{"compound": "alpha-alumina", "space_group": "No. 167", "system": "Y_Al, μ_tot(q = +1) = 1 μB, μ_tot(q = 0) = 0 μB", "method": "hybrid DFT (HSE06)", "mass-weighted displacement ΔQ between charge states +1 and 0 [amu^½ Å]": 2.00, "largest atom displacement on changing charge state, +1/0 [Å]": 0.18}
{"compound": "beta-silicon nitride", "system": "Ge_N, N site, CN = 3 (Si), d_avg = 1.73 Å, M = 0 μB (q = +1), 1 μB (q = 0)", "method": "HISS", "remark": "one charge is never the lowest (negative U)", "mass-weighted displacement ΔQ between charge states +1 and 0 [amu^½ Å]": 3.86, "largest atom displacement on changing charge state, +1/0 [Å]": 0.41}